First-principles data

the V-Cr-Ir-Fe compound VCrIr₃Fe₃ in P6̄m2, hexagonal was studied in MACE-MPA-0 (machine-learned potential), where its K0 equals 183 GPa.

Within DFT-HSE06, HfNi4Au in F-43m is found to have a K0 of 203 GPa.

Within DFT (LDA), the Ta-Ni compound TaNi in P4/mmm, tetragonal is found to have a K0 of 241 GPa.

Li₃AsSe₄ in P4̄3m, cubic was studied in DFT-PBEsol, where its K0 equals 27 GPa.

cesium tin oxide (Cs₂Sn₂O₃) in R3̄m, rhombohedral was studied in DFT-PBEsol, where its K0 equals 25 GPa.

Within DFT-PBEsol, barium manganese arsenide (BaMnAs) in P4/nmm, tetragonal is found to have a K0 of 31 GPa.

SrGa₂O₄ (strontium gallate) in Fd3̄m, cubic was studied in MACE-MPA-0 (machine-learned potential), where its K0 equals 122 GPa.

Within PET-OMAD-S (machine-learned potential), osbornite (titanium nitride) is found to have a K0 of 283 GPa. As measured, it has a bulk modulus of 318 GPa (rock-salt).

the Ir-Pd compound IrPd in P6̄m2, hexagonal was studied in HSE12, where its K0 equals 285 GPa.

Within DFT-PBEsol, Sr₂CdSe₂F₂ in P4̄m2, tetragonal is found to have a K0 of 55 GPa.

the Ba-Pd-Zn compound BaPd₂Zn in R3̄m, rhombohedral was studied in DFT-PBEsol, where its K0 equals 54 GPa.

CuAu-type copper gallium sulfide was studied in PET-OMAD-S (machine-learned potential), where its K0 equals 84 GPa. As measured, CuGaS2 (chalcopyrite, I-42d) has a bulk modulus of 96 GPa.

the Nb-Mo-Ru compound NbMo₂Ru₉ in P3̄m1, trigonal was studied in DFT-PBEsol, where its K0 equals 315 GPa.

hafnium molybdenum tungsten carbide (HfMoWC₂) in R3m, rhombohedral was studied in DFT-PBEsol, where its K0 equals 245 GPa.

BiSb₃Te₄I₄ in P3m1, trigonal was studied in HSE06+D3(BJ), where its K0 equals 28 GPa.

Within PET-OMAD-S (machine-learned potential), GaTaO₄ (gallium tantalate) in I4₁md, tetragonal is found to have a K0 of 213 GPa.